Simulation summary

Compound  Symmetry  Case  Method  Remark  Result
a-InGaZnO$_4$ model prepared by cooling at 3 K/ps  -  H atom (of a hydroxyl; nearest O at 1.022 and 1.54 Å; its O has Ga at 1.90 Å (which has 4 O), Zn at 2.03 Å (4 O), Zn at 2.15 Å (5 O)) at interstitial H (charge -1; as a hydroxyl; nearest metals Ga at 2.3 Å, Zn at 2.4 Å, Zn at 2.5 Å, Zn at 2.6 Å and In at 2.6 Å)  LAK on r²SCAN geometries  such values missed their lab check, which had only other elements; a learned potential made the glass; it may ionize in a larger cell; metals trap two of the electrons, and in HSE06 such forms are almost never as stable as charge +1  ²H quadrupole coupling C_Q (eQV_zz/h) 0.136 MHz; asymmetry parameter of the nuclear quadrupole interaction 0.15
substitutional Sc at a site 3.9 Å below the Pd(100) surface  -  -  r²SCAN+rVV10 on rescaled rev-vdW-DF2 geometries  the same calculation in rev-vdW-DF2 missed its lab check on pure metals  formation energy of substitutional Sc on the Pd site (referenced to the elemental solids) -3.88 eV
hydroxylated monoclinic HfO2(-111), with 2.3 terminal OH and 2.3 bridging OH per nm², then modified (OH replaced by F: 3.1 per nm²)  -  recoil ejection of HfF from the surface, kick along the outward normal to the group HfF as a whole with ligands that it shared with its neighbours, which has 6 Hf-O and 1 F-Hf bonds to the surface and whose Hf lies 2.01 Å below the highest atom, 1.31 nm² cell at 0 K  PBEsol on r²SCAN geometries  not checked against measurements  unrelaxed removal energy of neutral HfF (all atoms fixed) 23.38 eV
ScAl  Pm$\bar{3}$m, cubic  vacancy-assisted Ru migration, Al-site substitutional–vacancy pair, vacancy also on the Al site  r²SCAN  not checked against measurements; the whole cell distorts, so it may depend on the cell's size; an upper bound; activation energies built on it missed their lab check  migration energy for three-dimensional diffusion 2.90 eV; highest transition-state energy among the impurity hops, referenced to the ground-state impurity–vacancy complex 2.71 eV
copper  Fm$\bar{3}$m, cubic  Ta_Cu–Ta_Cu defect pair, 108-site supercell, pair separation 3.57 Å, lattice-site separation 3.57 Å, 4 common host neighbors  PBEsol on rescaled r²SCAN geometries  the same calculation in r2SCAN missed its lab check on indium's pairs in Cu and Ag; the interaction reaches far, so further shells and periodic images may matter  pair binding energy (positive when binding is favorable) 0.092 eV
polar orthorhombic (Pca21) ZrO$_2$ with Sn on 6.25% of the cation sites  -  (111) layer, 0% biaxial strain, one quasi-random Zr$_{30}$Sn$_2$O$_{64}$ structure, lowest polarization-inversion path found with no constraint on the path, 32 formula units  GGA-PBEsol  not checked against measurements  ferroelectric switching barrier 35.3 meV per formula unit
amorphous oxide with a metal composition of In:Ga:Zn = 3:1:2  -  O atom (bonded to 3 In and 1 Zn; 3.29 Å from the defect) at two interstitial H from a split H2 (charge 0; as one H on metal and a hydroxyl; the metals nearest to either H are Zn at 1.6 Å, Zn at 1.9 Å, Ga at 2.3 Å, Zn at 2.5 Å and In at 2.7 Å)  r²SCAN  not checked against measurements; a learned potential made the glass; includes a lasting rearrangement of the glass; with the core hole its sign may differ  initial-state O 1s core-level binding energy shift relative to the O average in the defect-free film -0.28 eV; initial-state O 1s core-level shift (CLS) from the same atom's binding energy in the pristine structure -0.07 eV
short-circuited Pt(111)/wurtzite Al$_{0.67}$Sc$_{0.33}$N(0001)/Pt(111) capacitor  -  8 cation planes thick, ordered alloy with zigzag chains of the rarer cation, fcc Pt strained to fit the film, abrupt single-domain model, with 1 N removed and 1 O added for each outermost cation at its top interface, polarized away from the top interface  TASK on r²SCAN+rVV10 geometries  not checked against measurements  internal electric field along the film normal (positive along the polarization) 2.4 MV/cm
wurtzite aluminum nitride  P6$_3$mc, hexagonal  V$_{\mathrm{Al}}$–Mg$_{\mathrm{Al}}$, charge -1, spin 3/2, about Cs symmetry, nucleus: Al with 4 N at 1.87 to 1.89 Å, 3.74 Å from the atom with the most spin, mean of 2 alike  DD-PBE0 on HSE06 geometries  the isotropic part lacks core polarization  isotropic hyperfine parameter a for ²⁷Al -8.79 MHz; b(²⁷Al) = (A$_∥$ − A$_{iso}$)/2 0.36 MHz
zero-bias MIM junction of FE HfO$_2$(001) (Pca2_1) with W(110) on both sides  -  8 cation planes thick, bcc W strained to fit the film, abrupt single-domain model, polarization counted from cubic fluorite, with 1/2 O added and 1/2 H added for each outermost cation at its top interface, polarized away from the top interface  TASK on r²SCAN+rVV10 geometries  not checked against measurements  electron barrier shift ΔΦ$_e$ at the upper interface (nonstoichiometric minus stoichiometric) 0.24 eV
a parallel bilayer of CdCl2 on GaSe with its upper layer shifted 5/12 of the cell's long diagonal from AbbA AbC stacking  -  sites lettered from the bottom, anions in capitals, strained to a common lattice, AbbA BcA is at 1/3  r²SCAN+rVV10  not checked against measurements  interlayer sliding energy relative to the AbbA BcA registry 7.04 meV per unit cell; vertical distance between the nearest atomic planes of adjacent layers 3.237 Å; electrostatic potential difference (vacuum above minus vacuum below) 52.8 mV
alpha-Ga2O3  R-3c  Se on O's site  r²SCAN  -  Bader charge of the Se atom in charge state +6 1.92 e; Bader charge of the Se atom in charge state +5 1.50 e; Bader charge of the Se atom in charge state +4 1.01 e; Bader charge of the Se atom in charge state 0 -0.81 e
O vacancy near the interface of amorphous SiO$_2$ on one-layer MoS$_2$  -  7.3 Å from interface 2 in a-SiO$_2$, coordinated by 2 Si  HISS  one site in one model; not converged with the cell's size; the same calculation in HSE06 missed its lab check  effective electron correlation energy, U_eff, of the defect in charge state +1 -2.49 eV
cubic yttrium oxide  Ia$\bar{3}$, cubic  O$_{\mathrm{i}}$–O$_{\mathrm{i}}$, charge -1, spin 1/2, about C1 symmetry, nucleus: O with 1 O at 2.22 Å and 4 Y at 2.26 to 2.36 Å, 2.22 Å from the atom with the most spin  PBEsol on HSE06 geometries  this charge is never the stable one  ¹⁷O A$_{iso}$ -49.4 MHz; A$_{dip}$(¹⁷O) (A∥ = A$_{iso}$ + 2A_dip) -55.8 MHz; ¹⁷O quadrupole coupling constant -5.46 MHz; ∫(ρ↑ − ρ↓) dV over the atom's Voronoi cell 0.364 electrons
bare p(2×2) buckled-dimer (100) surface of germanium modified by adding 0.8 HCl per square nanometer  -  recoil ejection of H from the surface, PKA: H with 1 H–Ge bond to the surface, depth from topmost atom: 0.52 Å, direction: outward normal, cell: 1.28 nm², temperature: 0 K  r²SCAN  Bader's method divides the host's own bonds unreliably  avg. Bader charge (bonded Ge neighbors, pre-kick) 0.28 e
aluminum  Fm$\bar{3}$m, cubic  vacancy-trapped helium, He adjacent to 12 Al, incl. vacancy formation, μ_He from He(g)  r²SCAN  not checked against measurements  solution energy E$_{sol}$ excluding zero-point energy 1.92 eV; heat of solution with zero-point correction 1.99 eV